Rb2CoBeH6 (space group P-3m1) was studied in r2SCAN, where its nearest-neighbour bond length d(Co–H) equals 1.62 Å, its nearest-neighbour bond length d(Be–H) equals 1.67 Å and its nearest-neighbour bond length d(Rb–H) equals 2.97 Å.

orthorhombic ordered Ba0.5Sr0.5In (space group Pmm2, No. 25) was studied in r2SCAN, where its first-neighbor distance r(In–In) equals 3.47 Å, its nearest-neighbour bond length d(Sr–In) equals 3.47 Å and its nearest-neighbour bond length d(Ba–In) equals 3.56 Å.

orthorhombic Mg5Pt6Sn (space group Cmmm, No. 65) was studied in r2SCAN, where its nearest-neighbour bond length d(Mg–Pt) equals 2.73 Å and its nearest-neighbour bond length d(Pt–Sn) equals 2.78 Å.

orthorhombic CaNi2In3 (space group Cmcm, No. 63) was studied in r2SCAN, where its nearest-neighbour bond length d(Ni–In) equals 2.60 Å and its nearest-neighbour bond length d(Ca–Ni) equals 3.18 Å.